{"compound": "monoclinic Ca2CrPO7", "space_group": "No. 8", "system": "F_{i}[0], 33-atom cell", "method": "r2SCAN meta-GGA", "M_tot per cell [μB]": 2, "max. atomic spin moment ms [μB]": 0.767}
{"compound": "monoclinic Mn2GeBr6", "space_group": "No. 12", "system": "2D sheet, 1 layer", "method": "r²SCAN+rVV10", "conduction-band effective mass [m₀]": 1.31}
{"compound": "monoclinic Ta3WSe8", "space_group": "No. 8", "method": "rVV10", "B0 [GPa]": 48}
{"compound": "cubic MoCr2", "space_group": "No. 227", "system": "W_{Cr}, 1 in 16", "method": "r²SCAN-L", "density of states within about 0.4 eV of the Fermi energy [states/eV per atom]": 1.291}
{"compound": "orthorhombic TiTa2Mo", "space_group": "No. 71", "system": "Zr_{Ta}, 1 in 18", "method": "SOGGA11", "density of states within about 0.4 eV of the Fermi energy [states/eV per atom]": 1.182}
{"compound": "rhombohedral Mg3V2O8", "space_group": "No. 166", "method": "MN12-SX", "calculated energy gap [eV]": 5.02, "lab value": "Mg3V2O8 (Cmce): optical gap 3.85 eV (fundamental absorption boundary, optical absorption)"}
{"compound": "triclinic Pb2Sn3HgS6", "space_group": "No. 1", "method": "DFT (PBEsol)", "unit-cell parameter a [Å]": 4.114, "b [Å]": 8.320, "c [Å]": 9.076}
{"compound": "trigonal HfNb5C3N3", "space_group": "No. 156", "system": "C_{N}[0] (site 2 of 3), 48-atom cell", "method": "r2SCAN meta-GGA", "density of states within about 0.4 eV of the Fermi energy [states/eV per atom]": 0.319}
{"compound": "monoclinic Ba4Sr2Ca3(010)", "space_group": "No. 12", "system": "4.7 Å film", "method": "HSE06 hybrid DFT", "remark": "doubtful: it includes the strain energy of another functional's geometry", "E_surf [J/m2]": 0.34}
{"compound": "VPd2", "system": "slab model of the (100) surface, about 12 Å thick", "method": "DFT (PBEsol)", "unit-cell parameter a [Å]": 3.760, "b [Å]": 8.186, "average nearest-neighbor distance [Å]": 2.585, "thickness between the outermost atoms [Å]": 10.75}
{"compound": "monoclinic MnNi2S6", "space_group": "No. 12", "system": "2D sheet, 2 layers", "method": "MS1", "max. atomic spin moment ms [μB]": 2.931}
{"compound": "monoclinic NaLi3Mn2Br4Cl4", "space_group": "No. 6", "method": "DFT (PBEsol)", "B0 [GPa]": 22}
{"compound": "MgHgS2", "space_group": "Pmc21", "method": "DFT (PBEsol)", "vt (polycrystal) [km/s]": 1.805, "Debye temperature from elastic constants [K]": 210.3}
{"compound": "Ga2AlB2As5", "space_group": "R3m", "method": "PET-OMAD-S (machine-learned potential)", "lowest optical phonon frequency at Γ (imaginary shown as negative) [cm-1]": 46.22}
{"compound": "orthorhombic AlFe9Si6", "space_group": "No. 38", "system": "close pair", "method": "r2SCAN meta-GGA", "unit-cell parameter a [Å]": 9.303, "b [Å]": 11.72, "c [Å]": 6.750, "shortest Al···Al pair distance d_min [Å]": 2.611}
{"compound": "tetragonal LaNiSiN(100)", "space_group": "No. 129", "system": "5.7 Å film", "method": "BEEF-vdW", "density of states within about 0.2 eV of the Fermi energy [states/eV per atom]": 0.507}